Calculated properties

Formula & Space group & Theory & Remark & ΔE_mix vs. C2 Cu2Al2STe3 and C2 Cu2Ga2STe3 [meV/atom] \\
\hline
Cu2AlGaSTe3 & P1 & DFT-LDA & doubtful: it includes the strain energy of another functional's geometry & 0.515 \\